1. Si-N cleavage reaction in the SiN_x wet etch by aqueous H3PO4 (model cluster Si(NH2)2(OH)-NHSiH3), 1 extra explicit H2O, 1 M etchant, associative mechanism: ωB97M-V/C-PCM//B3LYP-D4 (remark: this method missed its lab check; probably overstates the barrier, as another protonated group would leave first; ωB97M-V's Si-N barriers are far below those from measured etch rates) Gibbs free energy of activation ΔG‡ at 25 °C for the greatest climb from the reactants or any previously reached minimum 32.0 kJ/mol, lg(k/s⁻¹) per bond from Eyring theory at 25 °C and c(etchant) = 1 mol/L 7.2